{"formula": "GeSe in the amorphous state", "case": "reaction Ge-Ge + HF → Ge-F + H-Ge of one molecule with one Ge-Ge bond, at one 2.62 Å bond picked for a low transition state, with the attacked Ge bonded to 2 Se and 2 Ge, and the leaving Ge to 1 Se and 2 Ge at angles of 81° and 101° to the bond, at the transition state", "xc": "r²SCAN+rVV10", "remark": "a learned potential made the glass; other bonds change too", "wavenumber of the imaginary mode with the remaining glass immobilised [cm^-1]": 445, "Ge–Ge distance between the attacked center and the leaving atom [Å]": 3.03, "distance between the attacked Ge and the F of the molecule [Å]": 2.63, "distance between the attacking molecule's fluorine and the transferring hydrogen [Å]": 1.31, "Ge···H distance (leaving atom to transferred atom) [Å]": 1.67}